Simulation summary

- non-crystalline SiO2 with 4.1 surface OH groups per square nanometer, TiI4 adsorbed on a full inhibitor layer of (dimethylamino)trimethylsilane (bound by SiMe3(NMe2) + H* → SiC3H9* + C2H7N; 2.8 per nm²), 1.45 nm² cell: transition-state theory on HSE06-D3(BJ)//r2SCAN+rVV10 (remark: not checked against measurements; one patch of a glass that a learned potential made; the slab has a lower form; with estimated vibrations) log10[k_des,mol (s⁻¹)] at 250 °C 12.0
- non-crystalline HfO2 with 6.7 surface OH groups per square nanometer, HfCl4 adsorbed on a full inhibitor layer of p-toluidine (bound by toluidine + OH* → C7H8N* + H2O; 4.2 per nm²), 1.19 nm² cell, gas at 10 Pa: transition-state theory on ωB97M-V//r2SCAN+rVV10 (remark: not checked against measurements; one patch of a glass that a learned potential made; with estimated vibrations) lg θ_eq for molecular adsorption at 250 °C, with no reactions considered -9.1
- bare W(110) surface, Mo(CO)6 adsorbed on a full inhibitor layer of aniline (bound by aniline → C6H6N* + ½ H2; 2.7 per nm²), less one molecule per cell,, 1.48 nm² cell, gas at 10 Pa: transition-state theory on optB88-vdW//r2SCAN+rVV10 (remark: not checked against measurements; with estimated vibrations) lg θ_eq for molecular adsorption at 250 °C, with no reactions considered -8.7
- TiN (100), bare, reaction ZnEt2 → ZnEt* + Et* (ZnEt2 = diethylzinc) at a full inhibitor layer of aniline (bound by aniline → C6H6N* + ½ H2; 4.5 per nm²), 1.78 nm² cell: rev-vdW-DF2//r2SCAN+rVV10 (remark: not checked against measurements) transition-state energy referenced to the reactants at infinite separation 1.76 eV, barrier height measured from the adsorbed state 2.14 eV, transition-state destabilization by the inhibitor (positive if raised), inhibited minus uninhibited surface at their respective best sites 1.48 eV, reaction energy to the adsorbed products, relative to the separated reactants 1.70 eV